DFT results

## Fr3YbF6 (space group R-3m)
DFT (r2SCAN) results
Bader partial charge averaged over Fr sites: 0.93 e
Bader partial charge averaged over Yb sites: 2.29 e
Bader partial charge averaged over F sites: -0.85 e

## ZnAl2Se3S (space group P1, no. 1)
DFT (r2SCAN) results
Bader partial charge averaged over Zn sites: 0.87 e
Bader partial charge averaged over Al sites: 2.26 e
Bader partial charge averaged over Se sites: -1.32 e
Bader partial charge averaged over S sites: -1.43 e

## Ni14AlAs (space group P4/mmm, no. 123)
DFT (r2SCAN) results
Bader partial charge averaged over Ni sites: -0.13 e
Bader partial charge averaged over Al sites: 2.03 e
Bader partial charge averaged over As sites: -0.16 e

## Ba8P5H (space group I-4, no. 82)
r²SCAN+rVV10 results
Bader partial charge averaged over Ba sites: 1.27 e
Bader partial charge averaged over P sites: -1.88 e
Bader partial charge averaged over H sites: -0.78 e

## CoPt6Ge (space group Fmmm)
DFT (r2SCAN) results
Bader partial charge averaged over Co sites: 0.67 e
Bader partial charge averaged over Pt sites: -0.24 e
Bader partial charge averaged over Ge sites: 0.77 e

## Rb3K3PuI8 (space group R-3m, no. 166)
r²SCAN+U results
Bader partial charge averaged over Rb sites: 0.83 e
Bader partial charge averaged over K sites: 0.84 e
Bader partial charge averaged over Pu sites: 1.43 e
Bader partial charge averaged over I sites: -0.81 e

## C5H6O3 (space group P212121, no. 19)
r²SCAN+rVV10 results
Bader partial charge averaged over C sites: 0.63 e
Bader partial charge averaged over H sites: 0.07 e
Bader partial charge averaged over O sites: -1.19 e

## ScMn2CP (space group Cmcm, no. 63)
DFT (r2SCAN) results
Bader partial charge averaged over Sc sites: 1.75 e
Bader partial charge averaged over Mn sites: 0.60 e
Bader partial charge averaged over C sites: -1.66 e
Bader partial charge averaged over P sites: -1.30 e

## Ca3Mg3In2Ga (space group P-62m, no. 189)
DFT (r2SCAN) results
Bader partial charge averaged over Ca sites: 1.33 e
Bader partial charge averaged over Mg sites: 1.22 e
Bader partial charge averaged over In sites: -2.31 e
Bader partial charge averaged over Ga sites: -3.00 e

## Ti3NbO8 (space group Cmc21, no. 36)
r²SCAN+U results
Bader partial charge averaged over Ti sites: 2.28 e
Bader partial charge averaged over Nb sites: 2.86 e
Bader partial charge averaged over O sites: -1.21 e

## MgPdAgAl (space group F-43m, no. 216)
DFT (r2SCAN) results
Bader partial charge averaged over Mg sites: 1.61 e
Bader partial charge averaged over Pd sites: -1.69 e
Bader partial charge averaged over Ag sites: -1.12 e
Bader partial charge averaged over Al sites: 1.20 e

## KMnScTe3 (space group Cmcm, no. 63)
r²SCAN+rVV10 results
Bader partial charge averaged over K sites: 0.81 e
Bader partial charge averaged over Mn sites: 0.86 e
Bader partial charge averaged over Sc sites: 1.70 e
Bader partial charge averaged over Te sites: -1.12 e